Relaxed structures from a DFT study of interstitial H in amorphous In-Mg oxide (In:Mg = 5:1)

They can include metastable forms and reference structures, such as a clean host or a free molecule. Learned potentials proposed many of the starting structures, and made any amorphous part.

A periodic cell (HIn50Mg10O85, charge +1), relaxed in r2SCAN:
146
Lattice="12.3661 0 0 0 12.3661 0 0 0 12.3661" pbc="T T T"
In 11.625 4.105 0.083
In 6.743 11.258 0.201
O 4.332 3.071 0.441
O 11.771 6.164 0.415
In 5.045 5.277 0.549
O 11.232 12.102 0.648
O 2.096 1.208 0.836
O 9.662 3.538 0.781
Mg 9.443 1.196 1.128
In 10.946 7.993 1.051
O 8.65 11.544 1.131
In 2.343 3.324 1.193
In 1.724 9.39 1.268
O 6.756 4.216 1.4
O 3.797 8.712 1.379
O 1.594 7.008 1.707
In 5.911 2.15 1.752
Mg 6.891 8.035 1.801
O 8.956 8.364 1.777
O 0.336 3.79 1.875
O 6.519 9.994 1.889
O 4.612 0.363 2.05
O 3.444 4.994 2.099
O 12.109 9.586 2.059
O 5.595 6.638 2.265
In 4.582 10.471 2.335
O 7.86 1.694 2.361
O 2.52 10.862 2.587
In 11.598 11.525 2.623
In 0.247 5.729 2.732
In 3.471 7.101 2.678
In 8.414 10.226 2.823
In 2.602 0.598 2.892
O 10.412 1.778 2.913
In 9.372 3.678 2.963
O 11.276 7.227 3.065
O 8.547 5.577 3.245
O 2.334 2.639 3.293
O 0.494 0.537 3.4
In 6.519 5.195 3.407
In 12.335 2.563 3.541
O 5.401 3.326 3.654
O 1.984 8.399 3.827
O 9.905 11.349 3.765
H 6.492 11.896 3.857
O 11.212 4.396 4.03
In 9.313 7.417 3.955
O 7.508 8.626 4.04
Mg 12.234 8.832 3.994
In 8.83 0.882 4.133
In 3.383 4.234 4.128
O 7.31 11.617 4.288
O 1.505 5.332 4.482
Mg 2.467 10.236 4.525
O 4.742 10.466 4.506
O 4.024 6.36 4.667
O 8.387 2.987 4.825
O 10.454 8.907 4.919
O 2.695 12.318 4.937
O 0.47 10.554 5.019
Mg 0.802 0.223 5.36
In 2.255 7.272 5.532
In 6.472 9.762 5.536
O 0.481 2.377 5.605
In 6.181 3.017 5.627
O 6.674 5.164 5.568
In 12.288 4.851 5.84
Mg 9.971 10.609 5.784
In 4.427 12.191 5.908
O 9.549 0.274 6.05
O 4.158 3.921 6.139
O 9.239 6.731 6.053
O 0.203 7.108 6.194
O 6.114 1.064 6.31
In 8.792 4.63 6.276
O 2.639 9.309 6.334
In 4.971 6.083 6.544
Mg 10.803 7.951 6.592
O 5.848 8.086 6.848
O 8.179 9.819 6.849
O 10.699 4.066 7.044
In 0.855 10.187 7.126
O 0.387 0.002 7.288
In 8.358 1.254 7.339
In 11.769 2.205 7.325
O 7.577 3.162 7.377
In 7.823 7.571 7.435
O 11.074 9.933 7.427
O 5.311 10.931 7.358
In 2.786 3.184 7.501
O 3.11 6.943 7.532
O 3.575 1.171 7.573
O 1.17 4.728 7.566
In 4.056 9.28 7.907
In 0.88 6.867 8.211
Mg 5.448 0.662 8.26
O 8.256 5.612 8.263
O 10.306 1.327 8.52
O 5.459 5.734 8.526
O 11.06 7.079 8.534
O 2.584 10.777 8.614
Mg 11.321 11.896 8.602
O 1.069 2.328 8.663
O 7.386 0.134 8.851
In 2.025 0.41 8.896
O 0.662 8.892 8.918
In 8.101 10.509 8.876
In 6.811 4.258 9.095
O 8.597 8.418 9.202
O 5.866 2.271 9.385
O 3.281 4.03 9.428
In 9.942 5.609 9.458
In 10.933 8.981 9.47
In 3.776 6.302 9.632
O 10.05 10.928 9.677
In 1.109 4.074 9.842
O 3.86 8.552 9.905
O 1.6 6.174 9.973
O 0.375 11.938 10.027
O 11.309 4.249 10.181
O 8.469 3.304 10.318
In 10.371 2.26 10.381
In 1.942 9.801 10.377
O 3.366 1.023 10.495
In 7.383 1.414 10.597
In 4.4 2.857 10.74
O 7.762 10.333 11.005
O 6.068 4.489 11.115
O 8.961 6.143 11.243
In 8.217 8.142 11.295
O 9.193 0.878 11.475
O 12.009 2.171 11.606
O 10.286 8.93 11.583
O 3.791 6.503 11.763
O 1.089 8.54 11.81
In 9.796 11.101 11.762
O 1.471 4.322 11.898
Mg 4.663 8.53 11.87
In 0.584 0.333 11.965
In 8.047 4.499 12.125
In 1.542 6.502 12.064
O 2.023 11.059 12.108
O 6.13 0.927 12.176
O 6.471 7.773 12.235
O 4.804 10.639 12.185
In 3.733 0.045 12.288

A periodic cell (HIn50Mg10O85, charge +1), relaxed in HSE06:
146
Lattice="12.3661 0 0 0 12.3661 0 0 0 12.3661" pbc="T T T"
In 11.622 4.123 0.097
In 6.73 11.233 0.183
O 4.325 3.064 0.431
O 11.778 6.186 0.385
In 5.032 5.243 0.55
O 11.233 12.068 0.647
O 2.082 1.206 0.836
O 9.658 3.601 0.805
Mg 9.413 1.169 1.139
In 10.932 7.983 1.059
O 8.638 11.515 1.107
In 2.338 3.318 1.192
In 1.739 9.391 1.268
O 6.747 4.198 1.389
O 3.804 8.711 1.408
In 5.91 2.13 1.745
O 1.612 6.978 1.713
Mg 6.885 8.046 1.792
O 8.961 8.365 1.803
O 0.343 3.805 1.88
O 6.508 10.008 1.894
O 4.585 0.362 2.032
O 12.123 9.57 2.049
O 3.452 4.978 2.103
O 5.607 6.622 2.25
O 7.836 1.645 2.362
In 4.58 10.476 2.356
O 2.523 10.857 2.588
In 11.601 11.501 2.616
In 3.481 7.088 2.68
In 0.266 5.732 2.75
In 8.401 10.236 2.82
In 2.586 0.592 2.89
O 10.396 1.798 2.909
In 9.404 3.704 2.978
O 11.274 7.212 3.059
O 2.334 2.634 3.283
O 8.545 5.579 3.263
O 0.481 0.528 3.385
In 6.526 5.178 3.389
In 12.331 2.555 3.531
O 5.406 3.328 3.648
O 9.906 11.349 3.744
O 1.981 8.387 3.839
H 6.511 11.896 3.87
O 11.238 4.396 4.027
In 9.306 7.426 3.952
O 7.517 8.65 4.05
Mg 12.234 8.825 3.986
In 8.83 0.888 4.128
In 3.382 4.224 4.126
O 7.324 11.614 4.296
O 1.51 5.326 4.492
Mg 2.447 10.232 4.529
O 4.75 10.475 4.513
O 4.015 6.36 4.666
O 8.39 3 4.813
O 10.46 8.895 4.916
O 2.691 12.318 4.931
O 0.464 10.549 5.02
Mg 0.793 0.22 5.357
In 2.257 7.271 5.538
In 6.471 9.762 5.542
O 0.446 2.339 5.587
In 6.182 3.022 5.613
O 6.663 5.153 5.556
In 12.296 4.856 5.84
Mg 9.965 10.6 5.777
In 4.412 12.194 5.908
O 9.522 0.27 6.04
O 4.144 3.915 6.128
O 9.227 6.733 6.057
O 0.211 7.09 6.213
O 6.079 1.081 6.287
In 8.783 4.634 6.28
O 2.62 9.313 6.351
In 4.975 6.084 6.534
Mg 10.81 7.942 6.586
O 5.864 8.074 6.847
O 8.166 9.824 6.86
O 10.702 4.061 7.003
In 0.84 10.193 7.129
In 8.393 1.276 7.345
In 11.796 2.236 7.334
O 5.292 10.931 7.343
O 0.397 12.351 7.293
O 7.578 3.159 7.372
In 7.832 7.578 7.435
O 11.073 9.908 7.417
In 2.809 3.197 7.525
O 3.105 6.934 7.522
O 3.572 1.18 7.589
O 1.166 4.718 7.571
In 4.044 9.302 7.908
Mg 5.468 0.698 8.229
In 0.883 6.874 8.221
O 8.262 5.61 8.274
O 10.329 1.36 8.518
O 5.437 5.696 8.511
O 11.065 7.077 8.551
O 2.575 10.779 8.642
Mg 11.34 11.934 8.626
O 1.082 2.339 8.665
O 7.407 0.151 8.83
In 2.036 0.416 8.909
O 0.654 8.901 8.933
In 8.122 10.526 8.865
In 6.815 4.257 9.1
O 8.601 8.43 9.193
O 5.874 2.273 9.397
O 3.278 4.023 9.447
In 9.94 5.626 9.479
In 10.928 8.986 9.454
In 3.783 6.303 9.628
O 10.069 10.932 9.671
In 1.107 4.087 9.84
O 3.87 8.545 9.888
O 1.615 6.174 9.97
O 0.37 12.024 10.035
O 11.303 4.251 10.178
O 8.461 3.289 10.335
In 10.367 2.268 10.393
In 1.97 9.78 10.381
O 3.369 1.022 10.514
In 7.385 1.401 10.598
In 4.402 2.843 10.738
O 7.768 10.355 10.977
O 6.075 4.49 11.114
O 8.933 6.148 11.236
In 8.22 8.155 11.271
O 9.195 0.878 11.474
O 10.28 8.93 11.579
O 11.959 2.182 11.657
O 3.811 6.489 11.758
O 1.173 8.523 11.818
In 9.792 11.102 11.753
O 1.463 4.318 11.896
Mg 4.663 8.526 11.884
In 0.564 0.352 11.977
In 8.041 4.499 12.126
In 1.555 6.489 12.069
O 1.997 11.06 12.095
O 6.152 0.907 12.174
O 6.49 7.839 12.227
O 4.79 10.635 12.184
In 3.706 0.024 12.29

A periodic cell (HIn50Mg10O85, charge +1), relaxed in r2SCAN:
146
Lattice="12.3661 0 0 0 12.3661 0 0 0 12.3661" pbc="T T T"
In 11.596 4.097 0.101
In 6.734 11.269 0.172
O 4.306 3.05 0.416
O 11.753 6.16 0.436
In 5.019 5.266 0.521
O 11.199 12.136 0.66
O 9.643 3.48 0.781
O 2.09 1.187 0.863
Mg 9.42 1.195 1.122
In 10.966 8.021 1.068
O 8.617 11.562 1.131
In 2.326 3.309 1.192
O 3.744 8.686 1.304
In 1.702 9.433 1.272
O 6.733 4.219 1.374
In 5.894 2.156 1.739
O 1.572 7.014 1.712
O 8.971 8.375 1.74
Mg 6.926 7.984 1.766
O 6.519 9.92 1.79
O 0.312 3.749 1.886
O 4.641 0.358 2.096
O 3.419 4.998 2.07
O 12.106 9.649 2.087
O 5.577 6.637 2.229
In 4.59 10.407 2.238
O 7.847 1.72 2.359
O 2.559 10.863 2.625
In 0.239 5.709 2.715
In 3.461 7.113 2.667
In 11.534 11.599 2.653
In 8.308 10.248 2.833
In 2.639 0.591 2.924
O 10.4 1.696 2.956
In 9.347 3.603 2.981
O 11.311 7.243 3.078
O 8.569 5.543 3.246
O 2.339 2.635 3.289
In 6.527 5.222 3.381
O 0.543 0.509 3.461
In 12.328 2.533 3.578
O 5.397 3.358 3.635
O 1.999 8.384 3.841
O 9.832 11.321 3.766
In 9.359 7.405 3.94
O 11.198 4.366 4.025
O 7.519 8.514 3.962
Mg 12.281 8.87 4.009
In 8.668 0.79 4.144
In 3.379 4.242 4.105
O 4.709 10.091 4.366
O 7.127 11.54 4.353
O 1.486 5.322 4.488
O 4.029 6.346 4.641
Mg 2.61 10.17 4.576
O 8.358 2.964 4.833
O 10.486 8.928 4.918
O 3.049 0.048 5.031
O 0.635 10.576 5.057
In 5.137 12.054 5.132
Mg 0.991 0.214 5.389
In 2.252 7.234 5.532
In 6.535 9.592 5.477
O 0.582 2.361 5.628
In 6.176 3.09 5.612
O 6.676 5.205 5.554
In 12.226 4.917 5.822
Mg 9.908 10.603 5.785
O 9.514 0.252 6.047
O 9.255 6.732 6.05
O 4.134 3.931 6.131
O 6.153 1.145 6.239
O 0.184 7.125 6.191
In 8.786 4.639 6.255
O 2.659 9.224 6.405
In 4.956 6.089 6.539
H 3.259 0.883 6.616
Mg 10.793 7.987 6.599
O 5.852 8.07 6.878
O 8.214 9.717 6.853
O 10.677 4.04 6.992
In 0.888 10.186 7.141
O 5.341 10.999 7.107
O 0.44 0.01 7.298
In 8.368 1.289 7.323
In 11.777 2.221 7.295
O 7.572 3.187 7.37
O 11.092 9.969 7.427
O 3.455 1.267 7.509
In 2.677 3.348 7.473
O 3.052 6.754 7.499
In 7.831 7.533 7.479
O 1.037 4.741 7.59
In 4.129 9.442 7.876
Mg 5.409 0.569 8.017
In 0.871 6.878 8.21
O 8.269 5.595 8.273
O 10.313 1.338 8.495
O 5.467 5.729 8.519
O 11.061 7.106 8.545
Mg 11.302 11.892 8.56
O 1.044 2.361 8.67
O 2.631 10.85 8.651
O 7.363 0.095 8.771
O 0.687 8.912 8.921
In 8.12 10.488 8.857
In 1.937 0.441 8.956
In 6.793 4.232 9.076
O 8.615 8.4 9.232
O 5.796 2.198 9.288
O 3.24 4.05 9.419
In 9.938 5.647 9.485
In 10.958 9.008 9.485
In 3.756 6.305 9.591
O 10.043 10.938 9.672
O 3.881 8.574 9.836
In 1.063 4.078 9.884
O 1.568 6.182 9.982
O 0.309 11.94 10.043
O 11.264 4.249 10.201
O 8.422 3.26 10.3
In 10.343 2.243 10.376
In 1.984 9.792 10.378
O 3.281 1.064 10.501
In 7.323 1.366 10.52
In 4.394 2.855 10.695
O 7.753 10.331 10.99
O 6.034 4.43 11.086
O 8.946 6.119 11.268
In 8.237 8.141 11.323
O 9.14 0.864 11.448
O 12.008 2.177 11.579
O 10.304 8.948 11.586
O 3.786 6.505 11.719
Mg 4.669 8.498 11.835
O 1.083 8.557 11.811
In 9.778 11.112 11.762
O 1.445 4.335 11.923
In 0.563 0.335 11.982
O 6.084 0.923 12.139
In 8.031 4.453 12.108
In 1.536 6.515 12.071
O 2.014 11.075 12.099
O 6.468 7.73 12.201
O 4.78 10.654 12.183
In 3.723 0.075 12.28

A periodic cell (HIn50Mg10O85, charge +1), relaxed in HSE06:
146
Lattice="12.3661 0 0 0 12.3661 0 0 0 12.3661" pbc="T T T"
In 11.588 4.109 0.116
In 6.721 11.249 0.154
O 4.3 3.046 0.406
O 11.756 6.175 0.417
In 5.006 5.235 0.523
O 11.198 12.101 0.663
O 9.634 3.528 0.801
O 2.075 1.185 0.856
Mg 9.397 1.18 1.132
In 10.95 8.01 1.074
O 8.602 11.542 1.11
In 2.321 3.301 1.193
O 3.75 8.683 1.332
In 1.717 9.436 1.265
O 6.725 4.203 1.36
In 5.892 2.138 1.729
O 1.587 6.982 1.716
Mg 6.924 7.993 1.757
O 8.978 8.376 1.767
O 6.509 9.931 1.794
O 0.317 3.759 1.892
O 4.613 0.361 2.06
O 3.426 4.982 2.073
O 12.122 9.628 2.077
O 5.587 6.622 2.215
In 4.59 10.41 2.254
O 7.826 1.69 2.364
O 2.564 10.858 2.621
In 11.537 11.568 2.648
In 0.252 5.708 2.727
In 3.465 7.098 2.669
In 8.294 10.258 2.828
In 2.629 0.586 2.923
O 10.382 1.714 2.952
In 9.364 3.619 2.995
O 11.309 7.227 3.074
O 2.34 2.628 3.279
O 8.564 5.543 3.26
O 0.53 0.496 3.442
In 6.531 5.207 3.363
In 12.315 2.52 3.567
O 5.401 3.361 3.631
O 9.827 11.322 3.746
In 9.356 7.412 3.934
O 2.002 8.369 3.855
O 11.216 4.364 4.022
O 7.531 8.536 3.966
Mg 12.287 8.859 4.002
In 8.659 0.79 4.14
In 3.377 4.231 4.103
O 4.711 10.1 4.38
O 7.113 11.538 4.362
O 1.489 5.318 4.493
O 4.02 6.342 4.641
Mg 2.602 10.162 4.579
O 8.357 2.975 4.829
O 10.492 8.921 4.914
O 3.052 0.054 5.019
O 0.636 10.568 5.058
In 5.127 12.046 5.166
Mg 0.978 0.211 5.385
O 6.666 5.195 5.542
In 2.256 7.231 5.54
In 6.541 9.59 5.472
O 0.531 2.312 5.608
In 6.178 3.094 5.599
In 12.23 4.926 5.815
Mg 9.897 10.595 5.78
O 9.476 0.243 6.037
O 4.124 3.927 6.121
O 9.246 6.736 6.051
O 6.132 1.161 6.232
O 0.191 7.112 6.21
In 8.778 4.645 6.259
O 2.65 9.226 6.426
In 4.963 6.092 6.529
H 3.255 0.909 6.63
Mg 10.801 7.982 6.593
O 5.875 8.06 6.867
O 8.203 9.729 6.858
O 10.68 4.053 6.963
In 0.878 10.189 7.141
O 5.331 11.012 7.13
In 8.385 1.306 7.323
In 11.8 2.267 7.31
O 0.463 12.353 7.308
O 7.577 3.189 7.368
O 11.091 9.954 7.422
O 3.451 1.284 7.521
In 2.708 3.376 7.503
O 3.047 6.736 7.492
In 7.844 7.543 7.473
O 1.038 4.727 7.581
In 4.117 9.474 7.884
Mg 5.423 0.595 8.017
In 0.871 6.878 8.22
O 8.272 5.602 8.281
O 10.334 1.369 8.485
O 5.445 5.693 8.503
O 11.064 7.105 8.562
Mg 11.319 11.921 8.574
O 1.058 2.373 8.677
O 2.627 10.853 8.684
O 7.391 0.113 8.763
In 8.142 10.508 8.846
O 0.68 8.919 8.93
In 1.942 0.446 8.967
In 6.8 4.233 9.078
O 8.616 8.417 9.218
O 5.81 2.2 9.3
O 3.24 4.043 9.445
In 9.938 5.654 9.495
In 10.954 9.012 9.472
In 3.764 6.306 9.586
O 10.06 10.94 9.668
O 3.89 8.569 9.82
In 1.062 4.086 9.891
O 1.58 6.176 9.979
O 0.296 12.026 10.051
O 11.262 4.25 10.195
O 8.422 3.251 10.312
In 10.344 2.247 10.38
In 2.009 9.768 10.379
O 3.303 1.054 10.504
In 7.334 1.362 10.524
In 4.404 2.841 10.696
O 7.757 10.351 10.964
O 6.042 4.428 11.083
O 8.922 6.122 11.254
In 8.239 8.15 11.293
O 9.15 0.866 11.446
O 11.961 2.187 11.626
O 10.296 8.948 11.582
O 3.805 6.492 11.713
O 1.158 8.538 11.816
In 9.771 11.114 11.754
O 1.436 4.331 11.925
Mg 4.669 8.489 11.854
In 0.541 0.35 11.995
O 6.11 0.909 12.133
In 8.027 4.455 12.106
In 1.547 6.501 12.076
O 1.989 11.074 12.083
O 6.489 7.785 12.192
O 4.765 10.65 12.188
In 3.695 0.056 12.28

A periodic cell (HIn50Mg10O85, charge +1), relaxed in r2SCAN:
146
Lattice="12.3661 0 0 0 12.3661 0 0 0 12.3661" pbc="T T T"
In 11.607 4.088 0.089
In 6.753 11.294 0.218
O 4.322 3.044 0.44
O 11.751 6.145 0.427
In 5.035 5.272 0.54
O 11.196 12.132 0.557
O 2.172 1.152 0.847
O 9.646 3.493 0.759
In 11.008 8.053 0.981
Mg 9.424 1.201 1.089
O 8.661 11.558 1.105
In 2.343 3.317 1.193
O 3.727 8.65 1.31
In 1.716 9.424 1.305
O 6.754 4.24 1.391
O 1.579 6.984 1.728
O 9.014 8.383 1.696
In 5.923 2.211 1.77
Mg 6.96 7.983 1.779
O 6.555 9.933 1.826
O 0.329 3.737 1.873
O 3.444 4.974 2.094
O 12.136 9.674 2.08
O 5.578 6.652 2.244
In 4.607 10.332 2.231
O 7.879 1.728 2.355
In 11.538 11.633 2.539
O 4.805 0.452 2.589
In 0.222 5.701 2.716
In 3.453 7.073 2.685
O 2.64 10.886 2.673
In 8.412 10.224 2.797
In 2.629 0.605 2.894
O 10.436 1.696 2.902
In 9.341 3.607 2.956
O 11.337 7.275 3.024
O 8.572 5.544 3.216
O 2.346 2.627 3.292
O 0.559 0.486 3.425
In 6.528 5.25 3.415
In 12.335 2.531 3.561
O 5.419 3.373 3.659
O 9.918 11.33 3.74
In 9.395 7.388 3.893
O 2.065 8.405 3.85
O 7.538 8.476 3.892
O 11.204 4.372 4.007
Mg 12.296 8.902 3.992
In 8.779 0.802 4.132
In 3.385 4.233 4.136
O 7.299 11.51 4.309
O 4.787 10.235 4.437
O 1.496 5.32 4.477
Mg 2.678 10.176 4.646
In 5.343 12.295 4.591
O 4.034 6.336 4.658
O 8.39 2.954 4.827
O 10.49 8.93 4.873
O 3.057 0.065 5.118
O 0.7 10.543 5.078
Mg 0.882 0.176 5.373
In 6.578 9.572 5.405
O 0.542 2.308 5.589
In 6.175 3.072 5.643
O 6.689 5.197 5.569
In 2.274 7.252 5.559
In 12.256 4.889 5.819
Mg 9.893 10.592 5.777
O 9.588 0.275 6.039
H 3.201 0.566 5.999
O 9.268 6.717 6.002
O 6.081 1.062 6.144
O 4.158 3.935 6.15
In 8.792 4.631 6.246
O 0.201 7.115 6.183
O 2.749 9.236 6.442
Mg 10.8 7.971 6.542
In 4.953 6.08 6.561
O 5.864 8.05 6.796
O 8.21 9.714 6.763
O 10.685 4.031 6.98
In 0.905 10.153 7.163
In 8.463 1.314 7.341
In 11.795 2.216 7.294
O 0.387 12.353 7.278
O 7.543 3.161 7.356
In 7.836 7.532 7.414
O 11.092 9.947 7.364
O 3.428 1.21 7.485
In 2.74 3.214 7.499
O 3.039 6.772 7.529
O 1.078 4.696 7.571
O 5.654 10.821 7.946
Mg 5.353 0.558 7.982
In 4.147 9.403 8.017
O 8.254 5.585 8.237
In 0.818 6.851 8.217
O 10.34 1.36 8.509
O 5.453 5.755 8.547
O 10.982 7.098 8.491
Mg 11.248 11.871 8.534
O 1.006 2.33 8.695
O 2.566 10.781 8.668
O 7.418 0.255 8.773
In 1.956 0.414 8.841
In 7.71 10.511 8.774
O 0.584 8.873 8.918
In 6.77 4.242 9.073
O 8.475 8.453 9.186
O 5.745 2.238 9.315
O 3.224 4.066 9.424
In 10.769 9.035 9.362
In 9.909 5.633 9.473
O 9.867 10.958 9.546
In 3.708 6.285 9.601
In 1.054 4.062 9.86
O 3.781 8.53 9.94
O 1.516 6.173 9.992
O 0.31 11.858 10.005
O 11.251 4.254 10.201
O 8.407 3.296 10.29
In 10.317 2.263 10.377
In 1.805 9.775 10.385
O 3.166 1.127 10.487
In 7.271 1.409 10.536
In 4.352 2.886 10.713
O 7.656 10.36 10.981
O 6.033 4.447 11.107
O 8.919 6.157 11.241
In 8.182 8.175 11.282
O 9.092 0.903 11.45
O 10.251 8.973 11.515
O 12 2.169 11.566
In 9.725 11.139 11.637
O 3.755 6.458 11.744
Mg 4.618 8.417 11.843
In 0.572 0.339 11.906
O 1.454 4.308 11.91
O 0.985 8.539 11.884
In 3.676 0.037 12.122
In 8.033 4.488 12.103
In 1.513 6.498 12.079
O 1.982 11.045 12.107
O 6.02 0.916 12.192
O 6.444 7.735 12.221
O 4.758 10.704 12.363

A periodic cell (HIn50Mg10O85, charge +1), relaxed in HSE06:
146
Lattice="12.3661 0 0 0 12.3661 0 0 0 12.3661" pbc="T T T"
O 4.738 10.741 0.034
In 11.601 4.099 0.104
In 6.739 11.289 0.203
O 4.313 3.034 0.433
O 11.755 6.161 0.404
In 5.019 5.233 0.544
O 11.194 12.098 0.566
O 9.64 3.54 0.775
O 2.156 1.149 0.85
In 10.985 8.035 0.993
Mg 9.408 1.188 1.096
O 8.645 11.548 1.085
In 2.337 3.31 1.197
O 3.729 8.643 1.321
In 1.728 9.426 1.293
O 6.747 4.228 1.377
O 1.591 6.955 1.729
O 9.02 8.387 1.72
In 5.928 2.202 1.768
Mg 6.954 7.992 1.768
O 6.546 9.943 1.823
O 0.332 3.746 1.879
O 3.448 4.959 2.098
O 12.152 9.647 2.069
O 5.584 6.637 2.228
In 4.603 10.326 2.235
O 7.873 1.715 2.362
In 11.546 11.596 2.536
O 4.79 0.475 2.607
In 0.237 5.699 2.729
In 3.455 7.06 2.687
O 2.646 10.883 2.669
In 8.398 10.236 2.785
In 2.618 0.602 2.903
O 10.423 1.717 2.901
In 9.353 3.618 2.966
O 11.333 7.255 3.024
O 8.569 5.543 3.229
O 2.342 2.623 3.289
O 0.546 0.472 3.408
In 6.533 5.242 3.4
In 12.323 2.521 3.555
O 5.426 3.384 3.653
O 9.915 11.328 3.717
In 9.39 7.394 3.891
O 2.076 8.391 3.865
O 7.544 8.488 3.882
O 11.223 4.372 4.006
Mg 12.3 8.889 3.988
In 8.782 0.802 4.125
In 3.385 4.225 4.135
O 7.299 11.512 4.297
O 4.795 10.244 4.442
O 1.5 5.319 4.482
In 5.351 12.294 4.577
O 4.027 6.332 4.658
Mg 2.673 10.171 4.653
O 8.395 2.966 4.824
O 10.492 8.921 4.869
O 3.042 0.058 5.111
O 0.699 10.527 5.08
Mg 0.849 0.164 5.372
In 6.582 9.557 5.386
O 0.486 2.247 5.573
In 6.181 3.075 5.63
O 6.683 5.189 5.556
In 2.283 7.253 5.571
In 12.257 4.914 5.81
Mg 9.877 10.582 5.777
O 9.548 0.263 6.027
H 3.185 0.564 5.972
O 9.26 6.724 6.006
O 6.042 1.077 6.122
O 4.153 3.93 6.139
In 8.783 4.639 6.247
O 0.209 7.105 6.202
In 4.961 6.079 6.549
Mg 10.807 7.97 6.539
O 2.751 9.243 6.47
O 5.889 8.034 6.78
O 8.186 9.726 6.76
O 10.687 4.056 6.952
In 0.897 10.157 7.165
In 8.493 1.332 7.345
In 11.822 2.284 7.314
O 7.55 3.16 7.349
O 0.414 12.319 7.292
In 7.846 7.54 7.412
O 11.088 9.927 7.357
O 3.423 1.229 7.506
In 2.769 3.229 7.524
O 3.027 6.744 7.52
O 1.072 4.666 7.559
Mg 5.355 0.581 7.975
In 4.139 9.447 8.041
O 5.648 10.839 7.998
O 8.258 5.59 8.245
In 0.816 6.853 8.227
O 10.367 1.396 8.498
O 5.434 5.716 8.529
O 10.986 7.102 8.512
Mg 11.27 11.903 8.553
O 1.011 2.336 8.716
O 2.566 10.786 8.706
O 7.45 0.27 8.763
In 1.963 0.421 8.848
In 7.704 10.528 8.765
O 0.583 8.881 8.921
In 6.779 4.239 9.073
O 8.47 8.474 9.172
O 5.765 2.241 9.322
O 3.225 4.058 9.445
In 10.766 9.046 9.351
In 9.909 5.643 9.484
In 3.713 6.278 9.589
O 9.895 10.963 9.552
In 1.058 4.066 9.869
O 3.796 8.515 9.93
O 1.525 6.164 9.986
O 0.315 11.922 10.014
O 11.249 4.256 10.198
O 8.409 3.289 10.3
In 10.319 2.27 10.381
In 1.819 9.762 10.386
O 3.196 1.121 10.487
In 7.287 1.403 10.535
In 4.37 2.873 10.712
O 7.657 10.385 10.964
O 6.039 4.444 11.104
O 8.894 6.16 11.228
In 8.181 8.187 11.254
O 9.109 0.908 11.447
O 10.241 8.97 11.515
O 11.959 2.175 11.61
In 9.715 11.14 11.633
O 3.769 6.433 11.735
Mg 4.612 8.371 11.848
In 0.543 0.349 11.919
O 1.443 4.305 11.916
O 1.062 8.523 11.877
In 3.631 0.03 12.123
In 8.029 4.489 12.099
In 1.52 6.485 12.081
O 1.951 11.046 12.099
O 6.061 0.923 12.192
O 6.46 7.787 12.209
